First-principles data

Q: What does SevenNet-0 (machine-learned potential) give for AlSrGeH [P3m1, no. 156] (biaxially strained by -1% in the (0001) plane)?
A: The total energy per atom referenced to zero strain is 1.027 meV atom⁻¹ and the ⟨σ∥⟩ (tension positive) is -0.827 GPa.